According to r2SCAN, ordered Al0.75In0.25Te [No. 121] (remark: doubtful: the cell and its end members may not have kept one structure) has an energy of mixing from InTe and AlTe in the I4/mcm structure of 103.9 meV/atom.